Computed values

crystal	symmetry	case	functional	remark	result
BaY₂NiO₅	Immm, orthorhombic	(100)-oriented surface, film thickness 3.7 Å	HISS	not the ground state	largest spin moment on one atom 1.721 μB
WReSeS₃	-	two-dimensional (2D) nanosheet	optB88-vdW	-	density of states within about 0.4 eV of the Fermi level 0.415 states/eV per atom